crystal; space group; method; result
K4Cr3Cl10; I4/mmm; r2SCAN+U+rVV10; "volume magnetization μ0M 0.33 T; P(EF) 100 %"
Cs3La2ScSe6 (cesium lanthanum scandium selenide); C2/m; r2SCAN+rVV10; "zz component of the La electric-field-gradient tensor in its principal axis system 5.70 ×10²¹ V/m²; (Vxx − Vyy)/Vzz at the La site 0.06; La quadrupolar coupling constant CQ (absolute value) 28.4 MHz; frequency of the uppermost La NQR line 6.08 MHz; zz component of the Sc electric-field-gradient tensor in its principal axis system 0.24 ×10²¹ V/m²; (Vxx − Vyy)/Vzz at the Sc site 0.53"